Computed values

## HfTaS3Se (space group P3m1, No. 156), uniaxial strain ε = -1.5% along [1-100]
DFT-LDA results
density of states within about 0.2 eV of the Fermi level: 0.364 states/eV per atom